First-principles data

When the IrAl3(11-20) surface (space group R-3m) (t_film = 8.6 Å) is calculated with r²SCAN+rVV10, the work function is 4.37 eV.
We ran PET-OMat-S+D3(BJ) (machine-learned potential) on CsKAg4Cl4IBr (space group Pm) (remark: doubtful: it relaxed to a cell whose proportions differ from the given one's by over 8%) and found that its formation energy per atom is -1.07 eV per atom.
We ran r²SCAN on the (010) surface of Na6ZnGe2 (space group C2/m) (10.4 Å film) and found that its ⟨d_NN⟩ is 2.763 Å, its extent of the slab's atomic coordinates along the surface normal is 8.193 Å and its min. internuclear distance is 2.373 Å.
When Ga3Al5Sb3As5 (space group Cm) is calculated with r²SCAN, the formation energy per atom is -0.41 eV per atom.
When Ru2IrCo (space group I4/mmm) is calculated with PBE, the atomic volume is 13.2 Å3/atom.
We ran PBEsol on Ba substituting for Sr (Ba_Sr) in cubic strontium titanate (1-in-8 replacement) and found that its cell parameter a is 3.907 Å, its mean distance between the dopant and its 12 nearest neighbours is 2.800 Å and its per-atom volume change ΔV/V_0 is 0.894 %.
When Mo substituting for Bi (Mo_Bi) (site 2 of 4) in Bi2Se (space group P-3m1) (4.17% Mo-doped) is calculated with PBEsol (remark: doubtful), the near-Fermi-level density of states (DOS, window half-width ≈ 0.4 eV) is 0.480 states/eV per atom.
When a sheet of germanium disulfide (GeS2) (space group P42/nmc) (layer number N = 1) is calculated with PBE+D3(BJ), the ⟨d_NN⟩ is 2.249 Å, the thickness t measured between outermost atomic centres is 2.855 Å and the cell parameter a is 3.476 Å.
When a sheet of MoReS3Se (space group Pm) (1 layer) is calculated with revPBE (remark: doubtful), the work function is 4.45 eV.
When ZnPt (space group P213) is calculated with r²SCAN, the near-Fermi-level density of states (DOS, window half-width ≈ 0.2 eV) is 0.380 states/eV per atom.
We ran rev-vdW-DF2 on Nb substituting for Ta in TaWS2Se2 (space group P-6m2) (1 in 4) (remark: doubtful: it includes the strain energy of another functional's geometry) and found that its substitution energy E_sub is -0.06 eV.
When the AlBN2(11-20) surface (space group R3m) (t_film = 8.5 Å) is calculated with r²SCAN, the electron affinity χ is 2.20 eV.
We ran PBEsol+D3(BJ) on a sheet of Sn2SSe3 (space group P21/m) (3-layer) (remark: doubtful) and found that its electron effective mass is 0.37 m₀.
When ZrGe2Si3N8 (space group Pm) is calculated with PET-MAD-S 1.6 (machine-learned potential), the G_Hill is 32.04 GPa, the VRH Young's modulus is 91.00 GPa, the max. Γ phonon freq. (computed cell) is 1036 cm^-1, the Poisson's ratio from the Hill-averaged bulk and shear moduli is 0.420, the longitudinal sound velocity v_l (polycrystalline) is 7.412 km s⁻¹ and the isotropic aggregate V_S is 2.752 km s⁻¹.
When a neutral missing Sn atom (v_Sn) (site 6 of 7) in Sn7Si (space group P3m1) (32-atom cell, Si-rich growth conditions) is calculated with PET-OMAD-S (machine-learned potential), the ΔE_f is 1.59 eV.
When C substituting for N (C_N) (site 2 of 2) in boron nitride (BN) (space group P-6m2) (1-in-18 replacement) is calculated with r²SCAN+rVV10, the substitution energy E_sub is 4.46 eV.
Measurements on HfO2 (monoclinic, P21/c) find a band gap of 5.7 eV. We ran PBE0@PBE on hafnium oxide (HfO2) (space group P-3m1) and found that its theoretical widest gap in the density of states around E_F is 7.140 eV and its theoretical HOMO-LUMO gap is 7.140 eV.
When the hexagonal gadolinium oxide(0001) surface (t_film = 17.9 Å) is calculated with PBE, the E_surf is 0.71 J/m^2.
When the Pb3Se2Te(010) surface (space group C2/c) (t_film = 13.2 Å) is calculated with rev-vdW-DF2, the electron affinity χ is 4.21 eV.
When the (110) surface of Ag2Cu2Al (space group I4mm) (6.3 Å film) is calculated with PBEsol, the work function is 4.63 eV.
We ran SevenNet-l3i5 (machine-learned potential) on N substituting for O (3-fold site) in MgPbSn2O6 (space group R3) (1 in 18) and found that its substitution energy E_sub is 3.78 eV.
We ran PBEsol on the (10-10) surface of ZrSiC2 (space group P63mc) (14.2 Å film) and found that its E_surf is 1.02 J/m^2.
We ran r²SCAN on neutral antisite Hf on the Nb sublattice (Hf_Nb) in HfNbC2 (space group P4/mmm) (relative to the pure elements, supercell of 32 atoms) (remark: doubtful) and found that its ΔE_f is -1.01 eV.
When Cd2Zn3S3Se2 (space group R3m) is calculated with MACE-MPA-0+D3(BJ) (machine-learned potential), the G_Hill is 20.70 GPa, the VRH Young's modulus is 55.93 GPa, the elastic tensor component C11 is 90.90 GPa, the elastic tensor component C12 is 50.68 GPa, the elastic tensor component C13 is 41.47 GPa and the elastic tensor component C33 is 115.5 GPa.